r2SCAN+rVV10 gives Rb2Pb2Te2Se (C2/m) a ΔE(VB1–VB2) of 0.84 eV.

r2SCAN+rVV10 predicts that monoclinic Cs₃NaAg₂As₂ (Pm, #6) has a ΔE(VB1–VB2) of 0.13 eV.

r2SCAN+rVV10 predicts that triclinic C₅H₁₀N₃O₄P (P1̄, #2) has a ΔE(VB1–VB2) of 0.18 eV.

r2SCAN+rVV10 gives monoclinic CsPb₂BiBr₈ (P2/m, #10) a ΔE(VB1–VB2) of 0.33 eV.

r2SCAN+rVV10 predicts that K4Nd3TbSe8 (R-3m) has a ΔE(VB1–VB2) of 0.00 eV.

r²SCAN gives LiAgAl2Se4 (I-4) a ΔE(VB1–VB2) of 0.12 eV.

r²SCAN predicts that monoclinic Sr₄Sn₄O₁₁ (Pm, #6) has a ΔE(VB1–VB2) of 2.11 eV.

r2SCAN+rVV10 gives orthorhombic K₂Na(CO₃)(HCO₃)·2H₂O (Pnma, #62) a ΔE(VB1–VB2) of 0.00 eV.

r2SCAN+rVV10 gives monoclinic C₆H₂₄Br₂N₄O₂ (P2₁/c, #14) a ΔE(VB1–VB2) of 0.00 eV.

r2SCAN+U predicts that cubic Ni₂Sc₂O₇ (Fd3̄m, #227) has a ΔE(VB1–VB2) of 0.00 eV.

r2SCAN+rVV10 predicts that tetragonal AuCl (P4₂/ncm, #138) has a ΔE(VB1–VB2) of 0.00 eV.

r2SCAN+rVV10 predicts that trigonal KLiTeI₆ (P312, #149) has a ΔE(VB1–VB2) of 0.00 eV.

r²SCAN predicts that orthorhombic RaRhF₅ (Immm, #71) has a ΔE(VB1–VB2) of 0.05 eV.

r2SCAN+rVV10 gives rhombohedral SrLaAsSe (R3m, #160) a ΔE(VB1–VB2) of 0.00 eV.

r²SCAN predicts that HfO(SO4) (C2/c) has a ΔE(VB1–VB2) of 0.07 eV.

r²SCAN gives triclinic SiP₂O₇ (P1̄, #2) a ΔE(VB1–VB2) of 0.02 eV.

r²SCAN predicts that tetragonal ordered Hf₀.₅Zr₀.₅O₂ (I4₁md, #109) has a ΔE(VB1–VB2) of 0.00 eV.

r2SCAN+rVV10 predicts that monoclinic C₁₅H₁₂Br₂O (Cc, #9) has a ΔE(VB1–VB2) of 0.00 eV.

r2SCAN+rVV10 gives orthorhombic ordered FrBr₀.₈Cl₀.₂ (Immm, #71) a ΔE(VB1–VB2) of 0.00 eV.

r2SCAN+rVV10 predicts that triclinic C₁₀H₁₄B₂CdCl₄N₂O₄ (P1̄, #2) has a ΔE(VB1–VB2) of 0.01 eV.

r²SCAN gives monoclinic SrBiGaO₅ (C2/c, #15) a ΔE(VB1–VB2) of 0.10 eV.

r2SCAN+rVV10 predicts that C20H24Cl2N8Ru (I4) has a ΔE(VB1–VB2) of 0.00 eV.

r²SCAN predicts that HP-Bi₂O₃ has a ΔE(VB1–VB2) of 0.00 eV.

r2SCAN+rVV10 predicts that monoclinic ordered RbSe₀.₅S₁.₅ (C2/c, #15) has a ΔE(VB1–VB2) of 0.06 eV.

r2SCAN+rVV10 predicts that triclinic C₆H₆BBrO₂ (P1̄, #2) has a ΔE(VB1–VB2) of 0.04 eV.

r2SCAN+rVV10 gives orthorhombic CaLaCuTeSe₂ (Cmcm, #63) a ΔE(VB1–VB2) of 0.07 eV.

r²SCAN gives cubic MgTiRhIn (F4̄3m, #216) a ΔE(VB1–VB2) of 0.00 eV.

r2SCAN+rVV10 gives triclinic C₂₄H₁₄O₄ (P1̄, #2) a ΔE(VB1–VB2) of 0.24 eV.

r2SCAN+rVV10 predicts that orthorhombic Tl₂HgCl₂ (Cmcm, #63) has a ΔE(VB1–VB2) of 1.80 eV.

r2SCAN+rVV10 predicts that monoclinic AsI (C2/m, #12) has a ΔE(VB1–VB2) of 0.41 eV.

r²SCAN gives orthorhombic Sr₂ZrO₄ (Pbam, #55) a ΔE(VB1–VB2) of 0.00 eV.

r²SCAN gives LuY7O12 (I212121) a ΔE(VB1–VB2) of 0.00 eV.